* γ′-NbCo<sub>3</sub>: PBEsol lattice constant a 3.585 angstrom, mass per unit volume 9.719 g/cm³, average nearest-neighbor distance 2.535 angstrom, mean separation ⟨d⟩ between niobium and its 12 closest neighbors 2.535 angstrom
* NiBr<sub>2</sub>, 2D form: PBE+D3(BJ) lattice constant a 3.639 angstrom, average nearest-neighbor distance 2.533 angstrom, separation of the outermost nuclei along the surface normal 2.829 angstrom
* TiS<sub>2</sub>, 2D form: PBE+D3(BJ) lattice constant a 3.366 angstrom, average nearest-neighbor distance 2.415 angstrom, separation of the outermost nuclei along the surface normal 2.868 angstrom
* CdI2-type NiTe<sub>2</sub>: PBEsol lattice constant a 3.828 angstrom, cell length c 5.143 angstrom, mass per unit volume 7.988 g/cm³, average nearest-neighbor distance 2.563 angstrom, mean separation ⟨d⟩ between nickel and its 6 closest neighbors 2.563 angstrom; vs experiment: a = 3.869, c = 5.308 Å (melonite, cadmium iodide type), density = 7.575 g/cm³ (hexagonal, 300 K)